First-principles data

- amorphous HfO₂ film surface with an areal OH density of 6.7/nm², reaction O-H* + Hf(NMe2)4 → O-Hf(NMe2)3* + HNMe2 (Hf(NMe2)4 = tetrakis(dimethylamido)hafnium) at a full inhibitor layer of iodoethane (bound by EtI → C2H5* + I*; 1.7 per nm²), cell footprint 1.19 nm²: r²SCAN+rVV10 (remark: one patch of a glass that a learned potential made; other bonds change too) H–N distance of the forming or breaking bond in the activated complex 1.50 Å, Hf–O distance of the forming or breaking bond in the activated complex 2.28 Å, O–H distance of the forming or breaking bond in the activated complex 1.11 Å, Hf–N distance of the forming or breaking bond in the activated complex 2.18 Å
- amorphous Si3N4 with 4.3 NH2 and 4.3 NH per nm², reaction N-H* + Mo(NMe2)4 → N-Mo(NMe2)3* + HNMe2 (Mo(NMe2)4 = tetrakis(dimethylamido)molybdenum) at a full inhibitor layer of acetic acid (bound by AcOH + NH2* → C2H3O2* + NH3; 4.3 per nm²), less one molecule per cell,, 1.16 nm² cell: r²SCAN+rVV10 (remark: one patch of a glass that a learned potential made; the slab has a lower form) shorter forming-or-breaking H-N distance at the TS 1.28 Å, longer of the two H-N distances involved in the reaction at the transition state 1.37 Å, shorter forming-or-breaking Mo-N distance at the TS 2.12 Å, longer of the two Mo-N distances involved in the reaction at the transition state 2.77 Å
- amorphous Al2O3 with 7.2 OH per nm², reaction O-H* + Mo(NtBu)2(NMe2)2 → O-Mo(NtBu)2(NMe2)* + HNMe2 (Mo(NtBu)2(NMe2)2 = bis(tert-butylimido)bis(dimethylamido)molybdenum) at a full inhibitor layer of acetylacetone (enol) (bound by Hacac + OH* → C5H7O2* + H2O; 3.6 per nm²), less one molecule per cell,, 1.11 nm² cell: r²SCAN+rVV10 (remark: one patch of a glass that a learned potential made; the slab has a lower form) H–N distance of the forming or breaking bond in the activated complex 1.20 Å, Mo–O distance of the forming or breaking bond in the activated complex 2.31 Å, O–H distance of the forming or breaking bond in the activated complex 1.30 Å, Mo–N distance of the forming or breaking bond in the activated complex 2.15 Å
- amorphous Ta₂O₅ film surface with an areal OH density of 4.7/nm², reaction [C2H3O2]H* + Hf(NMe2)4 → [C2H3O2]Hf(NMe2)3* + HNMe2 (Hf(NMe2)4 = tetrakis(dimethylamido)hafnium) at a full inhibitor layer of acetic acid (bound by AcOH + OH* → C2H3O2* + H2O; 3.9 per nm²), less one molecule per cell,, cell footprint 1.27 nm²: r²SCAN+rVV10 (remark: one patch of a glass that a learned potential made; the slab has a lower form) H–N distance of the forming or breaking bond in the activated complex 2.39 Å, Hf–O distance of the forming or breaking bond in the activated complex 3.79 Å, O–H distance of the forming or breaking bond in the activated complex 1.00 Å, Hf–N distance of the forming or breaking bond in the activated complex 2.09 Å